Compound	System	Theory	Remark	Result
wurtzite AlN with substitutional Mg (4.17% of cations) and substitutional O (4.17% of anions)	stress-free, one Al$_{46}$Mg$_2$N$_{46}$O$_2$ SQS, homogeneous ferroelectric reversal along the path through the layered-hexagonal nonpolar reference	r²SCAN	not checked against measurements	ferroelectric switching energy barrier 209.4 meV per formula unit; ΔE(reversed − initial), same dopant site occupancy -0.1 meV per formula unit
scandium-doped ZrO$_2$ in the polar Pca2_1 phase, Sc on 6.25% of cation sites with compensating V_O on 1.56% of O sites	(111)-oriented film at -2% epitaxial strain, biaxial, one Zr$_{30}$Sc$_2$O$_{63}$ special quasirandom structure, uniform switching through the t-phase	r²SCAN+rVV10	not checked against measurements; probably an upper bound	ferroelectric switching energy barrier 23.5 meV per formula unit
cation-codoped polar orthorhombic HfO$_2$ containing La (6.25% of cation sites) and Nb (6.25% of cation sites)	zero stress, single Hf$_{28}$La$_2$Nb$_2$O$_{64}$ SQS, lowest-energy unconstrained switching path found, 32 f.u. reversed	r²SCAN+rVV10	not checked against measurements	ferroelectric switching energy barrier 43.5 meV per formula unit
C-alloyed polar Pca2₁ HfO$_2$ with C on 6.25% of cation sites	zero external stress, single Hf$_{30}$C$_2$O$_{64}$ SQS cell, concerted ferroelectric switching via tetragonal geometry	r²SCAN	not checked against measurements; the tetragonal structure is no minimum here, so the path may pass by others	ferroelectric switching energy barrier 109.1 meV per formula unit; ΔE(reversed − initial), same dopant site occupancy -3.2 meV per formula unit; P$_s$ = ΔP/2 along the c axis 49.0 μC cm⁻²
gadolinium-doped HfO$_2$ in the polar Pca2_1 phase, Gd on 12.5% of cation sites with compensating V_O on 3.12% of O sites	zero external stress, single Hf$_{28}$Gd$_4$O$_{62}$ SQS cell, concerted ferroelectric switching via tetragonal geometry	r²SCAN+rVV10	not checked against measurements	ferroelectric switching energy barrier 43.4 meV per formula unit; ΔE(reversed − initial), same dopant site occupancy 40.1 meV per formula unit; P$_s$ = ΔP/2 along the c axis 36.9 μC cm⁻²
strontium-doped ZrO$_2$ in the polar Pca2_1 phase, Sr on 3.12% of cation sites with compensating V_O on 1.56% of O sites	(001)-oriented film at +3% biaxial strain, single Zr$_{31}$SrO$_{63}$ special quasirandom structure, lowest unconstrained polarization-switching path found for 32 formula units	HSE06 on r²SCAN+rVV10 geometries	not checked against measurements; the path passes a structure below both polar states; its saddle is one of uniform reversal	ferroelectric switching energy barrier 2.9 meV per formula unit
w-AlN:Gd with Gd at 8.33% of cation sites	biaxially strained (-3%) (0001) film, single Al$_{44}$Gd$_4$N$_{48}$ SQS, coherent polarization reversal through the layered hexagonal phase	r²SCAN+rVV10	not checked against measurements	ferroelectric switching energy barrier 644.8 meV per formula unit; ΔE(reversed − initial), same dopant site occupancy 0.8 meV per formula unit
Hf$_{0.5}$Zr$_{0.5}$O$_2$ in space group Pca2₁ (No. 29)	ε = +2% (biaxial), (111) film, Hf$_{16}$Zr$_{16}$O$_{64}$ SQS supercell, uniform P reversal, spacer and polar layers trading places	LDA	not checked against measurements; another path to the same state is lower	ferroelectric switching energy barrier 109.2 meV per formula unit
polar orthorhombic (Pca21) ZrO2 with Cd on 6.25% of the cation sites and compensating vacancies on 3.12% of the O sites	stress-free, one quasi-random Zr30Cd2O62 cell, uniform polarization reversal with the polar and spacer layers swapping roles	r²SCAN+rVV10	not checked against measurements	ferroelectric switching energy barrier 49.7 meV per formula unit; ΔE(reversed − initial), same dopant site occupancy 39.5 meV per formula unit; P$_s$ = ΔP/2 along the c axis 47.9 μC cm⁻²
polar orthorhombic (Pca21) Hf0.5Zr0.5O2 with W on 6.25% of the cation sites and compensating vacancies on 3.12% of the cation sites	stress-free, one quasi-random Zr15Hf14W2O64 cell, uniform polarization reversal with oxygen crossing the cation planes, through Pbcm	PBEsol	not checked against measurements	ferroelectric switching energy barrier 143.9 meV per formula unit; ΔE(reversed − initial), same dopant site occupancy 2.8 meV per formula unit; P$_s$ = ΔP/2 along the c axis 66.9 μC cm⁻²
Ge-alloyed polar Pca2₁ Hf$_{0.5}$Zr$_{0.5}$O$_2$ with Ge on 18.8% of cation sites	0 GPa, one Hf$_{13}$Zr$_{13}$Ge$_6$O$_{64}$ quasirandom supercell, spatially uniform +P to −P switching, cross-plane oxygen motion through Pbcm	r²SCAN+rVV10	not checked against measurements; the polar phase is strongly distorted	ferroelectric switching energy barrier 194.5 meV per formula unit; ΔE(reversed − initial), same dopant site occupancy -17.9 meV per formula unit; P$_s$ = ΔP/2 along the c axis 96.3 μC cm⁻²
w-Al$_{0.75}$Sc$_{0.25}$N:Gd with Gd at 4.17% of cation sites	zero stress, single Al$_{34}$Sc$_{12}$Gd$_2$N$_{48}$ SQS, lowest-energy unconstrained switching path found, 48 f.u. reversed	PBEsol	not checked against measurements	ferroelectric switching energy barrier 68.1 meV per formula unit
Ti-alloyed polar Pca2₁ HfO$_2$ with Ti on 6.25% of cation sites	stress-free cell, one SQS of composition Hf$_{30}$Ti$_2$O$_{64}$, uniform +P to -P reversal, polar ↔ spacer layers	HSE06 on r²SCAN+rVV10 geometries	not checked against measurements; may be too low, as this method's own top may lie elsewhere	ferroelectric switching energy barrier 25.6 meV per formula unit
Ce-alloyed polar Pca2₁ HfO$_2$ with Ce on 6.25% of cation sites	biaxially strained (0%) (001) film, single Hf$_{30}$Ce$_2$O$_{64}$ SQS, coherent polarization reversal, O-crossing path through Pbcm (cation planes traversed)	LDA	not checked against measurements	ferroelectric switching energy barrier 163.4 meV per formula unit; ΔE(reversed − initial), same dopant site occupancy -0.2 meV per formula unit; P$_s$ = ΔP/2 along the c axis 69.2 μC cm⁻²
w-ZnO:Mg with Mg at 33.3% of cation sites	(0001)-oriented film at -2% biaxial strain, single Zn$_{32}$Mg$_{16}$O$_{48}$ special quasirandom structure, lowest unconstrained polarization-switching path found for 48 formula units	r²SCAN	not checked against measurements	ferroelectric switching energy barrier 62.5 meV per formula unit
wurtzite AlN with Y on 25% of the cation sites, with the dopants filling whole columns along c	stress-free, Al36Y12N48 cell, uniform polarization reversal through the layered hexagonal structure	HSE06 on r²SCAN+rVV10 geometries	not checked against measurements	ferroelectric switching energy barrier 298.3 meV per formula unit
polar orthorhombic (Pca21) HfO2 with Ca on 3.12% of the cation sites and compensating vacancies on 1.56% of the O sites	(111) film at +3% biaxial strain, one quasi-random Hf31CaO63 cell, lowest unconstrained path found for polarization reversal in 32 formula units	PBEsol	not checked against measurements	ferroelectric switching energy barrier 15.7 meV per formula unit
polar orthorhombic (Pca21) HfO2 with Ba on 3.12% of the cation sites and compensating vacancies on 1.56% of the O sites	(111) film at -1% biaxial strain, one quasi-random Hf31BaO63 cell, lowest unconstrained path found for polarization reversal in 32 formula units	HSE06 on r²SCAN+rVV10 geometries	not checked against measurements	ferroelectric switching energy barrier 37.2 meV per formula unit
w-GaN:La with La at 16.7% of cation sites	biaxially strained (0%) (0001) film, single Ga$_{40}$La$_8$N$_{48}$ SQS, coherent polarization reversal through the layered hexagonal phase	PBEsol	not checked against measurements	ferroelectric switching energy barrier 423.4 meV per formula unit; ΔE(reversed − initial), same dopant site occupancy 8.9 meV per formula unit; P$_s$ = ΔP/2 along the c axis 119.8 μC cm⁻²
wurtzite AlN with La on 16.7% of the cation sites	stress-free, one quasi-random Al40La8N48 cell, uniform polarization reversal through the layered hexagonal structure	r²SCAN+rVV10	not checked against measurements	ferroelectric switching energy barrier 332.1 meV per formula unit; ΔE(reversed − initial), same dopant site occupancy 11.2 meV per formula unit; P$_s$ = ΔP/2 along the c axis 122.3 μC cm⁻²
lanthanum-doped Hf$_{0.5}$Zr$_{0.5}$O$_2$ in the polar Pca2_1 phase, La on 6.25% of cation sites with compensating V_O on 1.56% of O sites	(111)-oriented film at -1% epitaxial strain, biaxial, one Hf$_{15}$Zr$_{15}$La$_2$O$_{63}$ special quasirandom structure, uniform switching through the t-phase	r²SCAN+rVV10	not checked against measurements; the tetragonal structure is distorted	ferroelectric switching energy barrier 67.7 meV per formula unit; ΔE(reversed − initial), same dopant site occupancy 49.6 meV per formula unit; P$_s$ = ΔP/2 along the c axis 48.7 μC cm⁻²; spontaneous polarization P$_s$ perpendicular to the film plane 28.6 μC cm⁻²
chromium-doped Hf$_{0.5}$Zr$_{0.5}$O$_2$ in the polar Pca2_1 phase, Cr on 6.25% of cation sites with compensating V_O on 1.56% of O sites	zero stress, single Hf$_{15}$Zr$_{15}$Cr$_2$O$_{63}$ SQS, lowest-energy unconstrained switching path found, 32 f.u. reversed	LDA	not checked against measurements; the saddle is unconfirmed	ferroelectric switching energy barrier 36.4 meV per formula unit
cation-codoped polar orthorhombic HfO$_2$ containing Gd (12.5% of cation sites) and Nb (12.5% of cation sites)	zero stress, single Hf$_{24}$Gd$_4$Nb$_4$O$_{64}$ SQS, lowest-energy unconstrained switching path found, 32 f.u. reversed	PBEsol	not checked against measurements	ferroelectric switching energy barrier 27.7 meV per formula unit
polar orthorhombic (Pca21) Hf0.5Zr0.5O2 with Cd on 3.12% of the cation sites and compensating vacancies on 1.56% of the O sites	stress-free, one quasi-random Zr16Hf15CdO63 cell, uniform polarization reversal with the polar and spacer layers swapping roles	r²SCAN+rVV10	not checked against measurements; the band's highest image may be no saddle; another path to the same state is lower	ferroelectric switching energy barrier 105.0 meV per formula unit
Al-doped, O-deficient Pca2_1 HfO$_2$ with Al on 6.25% of cation sites and O vacancies on 1.56% (charge-compensating) plus 1.56% (uncompensated) of the O sites	zero stress, single Hf$_{30}$Al$_2$O$_{62}$ SQS, lowest-energy unconstrained switching path found, 32 f.u. reversed	r²SCAN+rVV10	not checked against measurements; the saddle is unconfirmed; a path that begins at a vacancy wasn't tried	ferroelectric switching energy barrier 62.4 meV per formula unit
lutetium-doped HfO$_2$ in the polar Pca2_1 phase, Lu on 12.5% of cation sites with compensating V_O on 3.12% of O sites	0 GPa, one Hf$_{28}$Lu$_4$O$_{62}$ quasirandom supercell, spatially uniform +P to −P switching, cross-plane oxygen motion through Pbcm	r²SCAN+rVV10	not checked against measurements	ferroelectric switching energy barrier 203.8 meV per formula unit; ΔE(reversed − initial), same dopant site occupancy 15.3 meV per formula unit; P$_s$ = ΔP/2 along the c axis 70.1 μC cm⁻²
Ti-alloyed polar Pca2₁ ZrO$_2$ with Ti on 6.25% of cation sites	biaxially strained (-3%) (001) film, single Zr$_{30}$Ti$_2$O$_{64}$ SQS, coherent polarization reversal, O-crossing path through Pbcm (cation planes traversed)	HSE06 on r²SCAN+rVV10 geometries	not checked against measurements	ferroelectric switching energy barrier 105.9 meV per formula unit
ZrO$_2$ in space group Pca2₁ (No. 29)	(001) orientation, +2% biaxial strain, uniform P reversal, SA pathway (O across the cation planes) via Pbcm	PBEsol	not checked against measurements	ferroelectric switching energy barrier 140.4 meV per formula unit; P$_s$ = ΔP/2 along the c axis 69.5 μC cm⁻²
Ca-Hf co-doped wurtzite GaN with 4.17% Ca and 4.17% Hf on the cation sites	stress-free, one Ga$_{44}$Ca$_2$Hf$_2$N$_{48}$ SQS, homogeneous ferroelectric reversal along the path through the layered-hexagonal nonpolar reference	LDA	not checked against measurements	ferroelectric switching energy barrier 403.5 meV per formula unit; ΔE(reversed − initial), same dopant site occupancy 3.6 meV per formula unit; P$_s$ = ΔP/2 along the c axis 131.8 μC cm⁻²
polar orthorhombic (Pca21) HfO2	(101) film at +2% biaxial strain, uniform polarization reversal with oxygen crossing the cation planes, through Pbcm	HSE06 on r²SCAN+rVV10 geometries	not checked against measurements	ferroelectric switching energy barrier 226.1 meV per formula unit
cation-codoped polar orthorhombic Hf$_{0.5}$Zr$_{0.5}$O$_2$ containing Al (3.12% of cation sites) and Ta (3.12% of cation sites)	zero external stress, single Hf$_{15}$Zr$_{15}$AlTaO$_{64}$ SQS cell, concerted ferroelectric switching via tetragonal geometry	r²SCAN	not checked against measurements	ferroelectric switching energy barrier 45.6 meV per formula unit; ΔE(reversed − initial), same dopant site occupancy 0.5 meV per formula unit; P$_s$ = ΔP/2 along the c axis 49.2 μC cm⁻²
Sc-substituted wurtzite GaN (50% of all cation sites) with neighboring c-plane cation layers filled one by one	unstressed, Ga$_{24}$Sc$_{24}$N$_{48}$ simulation cell, collective (uniform) polarization switching through a layered hexagonal intermediate structure	PBEsol	not checked against measurements	ferroelectric switching energy barrier 87.9 meV per formula unit; ΔE(reversed − initial), same dopant site occupancy 0.0 meV per formula unit